First-principles data

Compound, Symmetry, Case, Method, Result
NaBi3Se5, "C2/m, monoclinic", -, r2SCAN+rVV10, particle elongation (Gibbs–Wulff construction) 1.24; flatness of the minimum-surface-energy crystal shape 1.05; percentage area of the main crystallographic form in the equilibrium habit 17 %; weighted surface energy of the Wulff shape 0.45 J m-2; energy of formation for a particle 5 nanometres in size -0.508 eV per atom; sphericity of the Wulff shape 0.92
NaSr2Co8Al8, "P4/mmm, tetragonal", -, r2SCAN, net magnetic moment μ 0.00 Bohr magnetons per atom
chalcopyrite copper aluminium ditelluride, -, (101)-oriented surface, r2SCAN+rVV10, E_surf 0.56 J m-2
ordered Hf0.25Ti0.75N, "Cmmm, orthorhombic", (010)-oriented surface, r2SCAN, E_surf 1.53 J m-2
chalcopyrite lithium gallium ditelluride, -, (211)-oriented surface, r2SCAN+rVV10, E_surf 0.53 J m-2
La4Bi2Te3, "P-3m1, trigonal", -, r2SCAN+D4, average volume per atom 38.8 Å^3/atom
Sc2HfTiIr4, "P4/mmm, tetragonal", -, r2SCAN, incompressibility 194 GPa
Rb3Zr2I6Br, "C2/c, monoclinic", -, r2SCAN+rVV10, mass per unit volume 4.53 g/cm^3; E_hull (compound itself excluded from the hull) 55 meV atom⁻¹; atomisation energy per atom 3.44 eV per atom
In2Ti2Nb2N3, "P-3m1, trigonal", -, r2SCAN, rigidity modulus 100 GPa; E 253 GPa
LiCu4O5, "I4/m, tetragonal", -, PBEsol, incompressibility 162 GPa
Sc4Ta2B6N3, P-3m1, (10-15) surface, r2SCAN, E_surf 1.81 J m-2
BeWN2, "P6_3mc, hexagonal", -, HSE06, heat of formation -0.82 eV per atom
Ti3Fe2Co4GaGe2, "P3m1, trigonal", (11-20)-oriented surface, r2SCAN, E_surf 2.11 J m-2
HgZrO3, "Pnma, orthorhombic", -, DD-RSH-CAM with spin-orbit coupling, calculated band gap 3.05 eV
ScAsS, "Pnma, orthorhombic", -, r2SCAN, rigidity modulus 40 GPa; E 97 GPa
Zn7Ge(SH)8Cl8, "P1, triclinic", -, r2SCAN, rigidity modulus 6 GPa; E 15 GPa
CsTiV2W8Si22N44, "Pm, monoclinic", -, r2SCAN, mass per unit volume 4.78 g/cm^3; E_hull (compound itself excluded from the hull) 27 meV atom⁻¹; atomisation energy per atom 6.16 eV per atom
LiBaSrBiSe, "P6_3mc, hexagonal", -, r2SCAN, calculated minimum vertical gap between the valence and conduction bands 1.69 eV
MoAs2Te2, "P3m1, trigonal", -, r2SCAN+rVV10, heat of formation -0.17 eV per atom
In5Te, "Cm, monoclinic", (20-1)-oriented surface, r2SCAN, r2SCAN energy change on adsorption of CO2 without dissociation -0.09 eV
Ir3O7, "P-1, triclinic", -, r2SCAN, heat of formation -0.78 eV per atom
Tl4SiCS6, P-1, -, r2SCAN+rVV10, heat of formation -0.40 eV per atom
ThTc4Ge2, "Pnnm, orthorhombic", -, r2SCAN, incompressibility 203 GPa
GdCuO3, R-3c, -, HSE06, calculated band gap 2.08 eV